First-principles data

crystal & case & theory & remark & result \\
\hline
a-Al2O3 with a surface OH coverage of 7.2 per nm² & reaction O-H* + Mo(NMe2)4 → O-Mo(NMe2)3* + HNMe2 (Mo(NMe2)4 = tetrakis(dimethylamido)molybdenum) at a full inhibitor layer of (dimethylamino)trimethylsilane (bound by SiMe3(NMe2) + H* → SiC3H9* + C2H7N; 2.7 per nm²), less one molecule per cell,, simulation cell cross-section 1.11 nm² & r²SCAN+rVV10 & not checked against measurements; one patch of a glass that a learned potential made; the slab has a lower form & reaction energy (from the separated reactants to the adsorbed products) -0.78 eV; reaction energy (from the separated reactants to the separated products) -0.53 eV \\
a-SiO2 with a surface OH coverage of 4.1 per nm² & H2O adsorbed on a full inhibitor layer of benzotriazole (bound by benzotriazole + OH* → C6H4N3* + H2O; 2.1 per nm²), lateral cell area 1.45 nm², under 10 Pa of gas & transition-state theory on rev-vdW-DF2//r²SCAN+rVV10 & r2SCAN+rVV10 missed its lab check on layers' densities and losses; one patch of a glass that a learned potential made; the slab has a lower form & log10 of the equilibrium fractional coverage by the intact molecule, ignoring reactions (250 °C) -6.7 \\
2H-MoSe2 (space group P63/mmc) with V replacing 3.12% of the Mo atoms (5.0×10²⁰ cm⁻³) & regular array of neutral impurities in a bulk layered crystal clamped at its undoped r2SCAN+rVV10 lattice & r²SCAN on r²SCAN+rVV10 geometries & not checked against measurements & change from spin-orbit coupling in the Fermi level's depth in the band (undoped host with as many holes in rigid bands) 0.002 eV \\
W(110) (clean surface) & reaction C3H9Si* + H2O → C3H10OSi + H* at a full inhibitor layer of chlorotrimethylsilane (bound by SiMe3Cl → SiC3H9* + Cl*; 2.0 per nm²), lateral cell area 1.48 nm², under 10 Pa of gas & transition-state theory on r²SCAN+rVV10 & this method missed its lab check on layers' densities and losses; a higher saddle may lie on the way; includes a rearrangement of the surface; with estimated vibrations & Arrhenius activation energy of the reaction from the adsorbed state (250 °C) 0.51 eV; log10 of the prefactor of the reaction from the adsorbed state in s⁻¹ (250 °C) 12.8; log10 of the rate constant of the reaction from the adsorbed state in s⁻¹ (250 °C) 7.9 \\